[r2SCAN with the gap of HSE06, with independent particles] MgAl2GeN4 (space group Pmn21, orthorhombic): maximum refractive index over all polarization directions at a wavelength of 1310 nm = 2.06
[r2SCAN meta-GGA] cristobalite-type BAsO4 (space group I-4, tetragonal): lattice thermal conductivity κa at 300 K from r2SCAN BTE calculations = 41.74 W/mK, phonon thermal conductivity along b at 300 K from r²SCAN Boltzmann transport calculations = 41.74 W/mK, c-axis phonon thermal conductivity κph at T = 300 K (Boltzmann transport equation, r²SCAN meta-GGA) = 34.86 W/mK, mean free path above which phonons carry half of the heat at 300 K (Boltzmann transport, r²SCAN) = 71.1 nm, isotope-pure κph at T = 300 K, averaged over directions (BTE, r2SCAN) = 39.55 W/mK, four-phonon scattering rate of heat-carrying phonons normalized to their total rate at 300 K (Boltzmann equation, r2SCAN functional) = 12.4 %